DFT results

1. GeLi2MgO4 (Pmn21, #31): r²SCAN average QTAIM charge of Li 0.89 e, average QTAIM charge of Mg 1.74 e, average QTAIM charge of Ge 2.42 e, average QTAIM charge of O -1.49 e
2. Au6GaSb2 (C2/m), 121Sb Mössbauer spectrum: r²SCAN Sb isomer shift relative to InSb -2.54 mm/s, e²qQ for Sb 4.60 mm/s, EFG tensor eigenvalue Vzz for Sb -10.5 ×10²¹ V/m², ηQ(Sb) 0.14